| crystal | symmetry | system | measured | method | remark | result |
|---|---|---|---|---|---|---|
| nickel monoaluminide | P3m1 | - | NiAl (Pm-3m): formation enthalpy = -118 kJ/mol, or -0.611 eV/atom | r2SCAN meta-GGA | - | enthalpy of formation -0.3 eV per atom |
| CdHfN2 | P3m1 | - | - | SevenNet-0 (machine-learned potential) | - | C44 27.40 GPa; VRH Poisson's ratio 0.350; polycrystalline longitudinal sound velocity 4.685 km/s; shear sound speed (polycrystalline) 2.248 km/s; Debye temperature from elastic constants 313.6 K |
| Sc3RuAg2 | P4/mmm | - | - | WC | - | volume 18 Å3/atom |
| La2Cu2I | P-6m2 | - | - | HSE06 hybrid DFT | doubtful: it includes the strain energy of another functional's geometry | enthalpy of formation -0.7 eV per atom |
| ZnSc2ZrN4 | I-4 | - | - | DFT (PBEsol) | - | theoretical bandgap 2.6 eV |
| Zr2CO | Pmma | - | - | HSE06 hybrid DFT | - | theoretical bandgap 0.0 eV |
| SrAg2S2 | P-3m1 | - | - | WC | - | directionally averaged hole effective mass (harmonic mean) 0.320 m_0 |
| CaAuCuGe2 | I-4m2 | - | - | r2SCAN meta-GGA | - | DOS within ~0.2 eV of E_F 0.295 states/eV per atom; direction-averaged Drude plasma frequency 5.689 eV; in-plane Drude plasma frequency 5.197 eV; c-axis unscreened plasma energy 6.565 eV; ρ_0λ averaged over transport directions 13.79 10⁻¹⁶ Ω m²; ρ_0λ within the basal plane 16.37 10⁻¹⁶ Ω m² |
| HfNbTi2C4 | P2/m | - | - | v2-sregTM | - | DOS within ~0.2 eV of E_F 0.235 states/eV per atom |
| LaGa2AlSb4 | C2/m | - | - | HSE06 hybrid DFT | - | volume 26 Å3/atom |
| LaNiCuGa | R3m | +1.5% uniaxial strain along [1-100] | - | MACE-MPA-0 (machine-learned potential) | without LO-TO splitting | top zone-centre optical mode 201 cm-1 |
| CsZnInBr6 | P312 | - | - | r2SCAN meta-GGA | - | electron band mass 0.67 m_0 |
| ordered MgAs0.5P3.5 | P1 | - | - | GW (G₀W₀@PBE) | - | theoretical minimum direct band gap 1.036 eV |
| Sr4ZrPb3O12 | P-1 | -0.8% biaxial strain in the (010) plane | - | r2SCAN meta-GGA | - | a 5.804 Å; lattice parameter b 5.998 Å; lattice constant c 8.251 Å; calculated density 7.258 g/cc; average nearest-neighbor distance 2.202 Å; shortest Sr–X distance (X in the first shell) 2.474 Å |
| BeOsPb | I4mm | - | - | MACE-MPA-0 (machine-learned potential) | - | enthalpy of formation 0.4 eV per atom |
| Ba2N2H | C2/c | -2% biaxial strain in the (001) plane | - | HSE06 hybrid DFT | - | DOS within ~0.2 eV of E_F 0.131 states/eV per atom |
| chromic fluoride | R-3c | - | - | CHGNet 0.3.0 (machine-learned potential) | - | volume 13 Å3/atom |
| GaB2P3 | P3m1 | - | - | PET-OMAD-S (machine-learned potential) | doubtful: the cell isn't fully relaxed | enthalpy of formation -0.2 eV per atom |
| BaSrPdZn | R3m | - | - | DFT (PBEsol) | - | volume 34 Å3/atom |
| Mg2AlIn3Se8 | R-3m | - | - | DD-RSH-CAM | - | theoretical bandgap 2.1 eV |
| Al3B2P5 | R3m | - | - | HSE06 hybrid DFT | - | theoretical minimum direct band gap 2.200 eV; directionally averaged hole effective mass (harmonic mean) 0.344 m_0 |
| Zr2MgIn | Pmmm | - | - | DFT (PBEsol) | without LO-TO splitting | top zone-centre optical mode 262 cm-1 |
| La3Zn2Ga | P4/mmm | +1.5% biaxial strain in the (100) plane, other dimensions held | - | HSE06 hybrid DFT | - | theoretical bandgap 0.0 eV |
| Ca4MgSe5 | R-3m | - | - | mBEEF | - | theoretical bandgap 2.9 eV |